Calculated properties

Compound, Space group, Theory, Remark, Energy of mixing from Sn3Ge3Se2Te4 and Sn3Ge3S2Te4 in the Cm structure [meV/atom]
Sn3Ge3SeSTe4, Cm, optPBE-vdW, "doubtful: the cells may differ in a second way, such as a distortion that only some of them made, so their differences needn't come from the stated change", 1.201